{"formula": "Ir substituted for one Si atom 0.3 Å below the Si-terminated C49-TiSi₂(021) surface", "case": "a < c < b axis convention", "xc": "rev-vdW-DF2", "remark": "the real surface would probably be partly covered by its own adatoms", "height of the iridium atom over the uppermost atoms of the pristine surface [angstrom]": -0.54, "deviation of the iridium atom from the regular lattice position [angstrom]": 0.63, "distance from the iridium atom to its nearest silicon neighbor [angstrom]": 2.49, "distance from the iridium atom to its nearest titanium neighbor [angstrom]": 2.55, "AIM atomic charge q_Ir [e]": -1.27, "maximum relaxation distance of any host atom [angstrom]": 0.32}
{"formula": "amorphous Al2O3 on amorphous In3GaZn2O8", "case": "added N atom (bonded to 1 O at 1.47 Å and 3 In at 2.17 to 2.19 Å; 7.0 Å into the amorphous In3GaZn2O8 from the interface) at an O vacancy with added N (charge +1; 7.0 Å into the amorphous In3GaZn2O8 from the interface) in a stack", "xc": "HSE06 ΔSCF", "remark": "atoms' shifts narrowly missed their lab check; one small model of the interface; includes a wider rearrangement of the stack", "XPS binding energy of N 1s from the valence-band edge of amorphous In₃GaZn₂O₈, with single-line calibration to experiment [eV]": 395.78}
{"formula": "gallium(III) arsenide", "case": "Ag interstitial defect, q = +1", "xc": "r2SCAN", "mean Bader charge on 4 Ga atoms at 2.6 Å from the defect centre [e]": 0.63, "mean Bader charge on 6 As atoms at 2.9 Å from the defect centre [e]": -0.67, "mean Bader charge on 5 Ga atoms at 4.7 Å from the defect centre [e]": 0.67}
{"formula": "monoclinic ZrO2", "sg": "P21/c", "case": "Pb on Zr's site, charge -1, spin 1/2, about C1 symmetry, nucleus: Zr with 7 O at 2.00 to 2.28 Å, 3.95 Å from the atom with the most spin", "xc": "HSE06", "remark": "this charge is never the stable one; the isotropic part is numerically unsure by about 3 MHz; the isotropic part lacks core polarization", "isotropic hyperfine parameter a for zirconium-91 [MHz]": -3.91}
{"formula": "Si3N4 on the polar faces of GaN", "case": "N atom (bonded to 2 Si at 1.73 Å and 1 Ga at 1.94 Å; 2.6 Å from the defect's centre; 1.2 Å into the amorphous Si3N4 from the interface at the Ga face (0001) of GaN) at an N vacancy (charge 0; spin moment 1 μB; 3.4 Å into the amorphous Si3N4 from the interface at the Ga face (0001) of GaN) in a stack", "xc": "r2SCAN ΔSCF on HSE06 geometries", "remark": "atoms' shifts narrowly missed their lab check; one small model of the interface; the mean of any spin-split line; includes this model's interface dipole", "N 1s core-level shift relative to the mean binding energy inside defect-free GaN [eV]": -0.32}
{"formula": "gallium(III) nitride", "case": "Li dopant on a Ga site adjacent to a S dopant on a N site, charge -1, atom: Li with 3 N at 1.96 to 1.97 Å and 1 S at 2.22 Å, part of the defect", "xc": "HSE06 ΔSCF on r2SCAN geometries", "remark": "such values missed their lab check, which had only other elements", "ΔE_B(Li 1s) relative to Li_Ga (q = -2) [eV]": 0.53}
{"formula": "the aqueous cleavage of the Si-O bond of Si(OSiH3)(OH)2-OSiH3 (a cluster model of SiO2) by OH⁻", "case": "4 further explicit waters, etchant at 1 mol/L, associative path", "xc": "PBE0-D3(BJ)/SMD//B3LYP-D4", "remark": "this method missed its lab check; the change with temperature is unreliable", "log₁₀(k_TST/s⁻¹) per bond (80 °C, [etchant] = 1 M)": 2.1}
{"formula": "magnesia", "case": "Al dopant on a Mg site adjacent to a Li dopant on a Mg site, ground-state configuration in each charge state", "xc": "HSE06", "remark": "not checked against measurements", "(0/+1) CTL above the VBM [eV]": 0.06, "pressure coefficient of the (+1/0) transition level relative to the valence band maximum [meV/GPa]": -9, "∂(E_CBM − ε(+1/0))/∂P [meV/GPa]": 73}
{"formula": "alpha-TeO2", "sg": "P41212", "case": "Pd on Te's site", "xc": "HSE06", "remark": "less sure for a partly filled d or f shell; a charge may not be stable; the carriers may be the host's own; the host's gap may be too narrow", "(-4/-3) CTL above the VBM [eV]": 4.03, "(-4/-3) CTL below the CBM [eV]": 0.17}
{"formula": "MoN", "sg": "Pnma", "case": "Zn on N's site", "xc": "r2SCAN", "QTAIM atomic charge q(Zn) [e]": -0.44, "magnetic moment on the Zn atom [Bohr magnetons]": 0, "relaxation volume [Å3]": 10.0, "shortest zinc-molybdenum distance [angstrom]": 2.36, "shortest zinc-nitrogen distance [angstrom]": 2.84}
{"formula": "indium(III) phosphide", "case": "V_P-mediated As_P diffusion, path: the lowest for long-range travel, charge -1", "xc": "HSE06", "remark": "a rival form or path lies close; the same calculation in r2SCAN missed its lab check", "migration volume (positive if pressure raises the barrier) [Å3]": 7.1, "minimum ∂E_m/∂ε_biax over orientations, (001) plane, tensile strain positive [meV/%]": -127, "biaxial strain sensitivity of the activation energy for migration, (001) plane, tension positive, signed maximum over orientations [meV/%]": 115, "smallest signed change in migration barrier per unit tensile strain over all orientations, uniaxial stress along [110] [meV/%]": -101, "maximum strain derivative of the migration barrier over orientations, uniaxial stress along [110] (tensile strain positive) [meV/%]": 97}
{"formula": "SiH₃CH₃* dissociation into SiH₂CH₃* and H* on Si-terminated NbSi₂(10-12) with 9.1 preadsorbed Cl atoms per nm²", "case": "1.53 nm² surface supercell", "xc": "optB88-vdW//rev-vdW-DF2", "remark": "the same calculation in rev-vdW-DF2 missed its lab check on clean surfaces' barriers; the surface itself rearranges; an adsorbed state may be short-lived; the layer has a lower arrangement that the search missed; the layer rearranges into a higher form than its reference, and a lower one may exist; the search may have missed a lower arrangement of the layer; may include a further rebuilding of the surface; the barrier may be far too high, as the top wasn't joined to the reactant; getting through the layer probably has a higher barrier; no saddle, as the path falls straight to the products", "ΔE_max of the proposed path vs. adsorbed reactant [eV]": 0.75}